In segregated at the Σ5 (210)[001] symmetric tilt grain boundary in fcc Rh, Rh substitutional site, 1.2 Å off the boundary plane, 1 solute/0.81 nm²
functional: DFT-r2SCAN
remark: this method missed its lab check
segregation energy relative to a substitutional site in bulk Rh (negative = favorable segregation): -0.29 eV

Ag at the coincidence interface of Rh(111) with Ta-terminated WC-type TaN(0001), one solute atom per 1.00 nm², matched at 16:13 surface cells, rotated by 13.9°, TaN strained by 1.5% and 1.5%
functional: DFT-PBEsol
remark: not checked against measurements; an idealized interface, with no sites tried inside the TaN
impurity segregation energy from substitutional solution in bulk rhodium, energetically most favourable site (negative if bound): -0.34 eV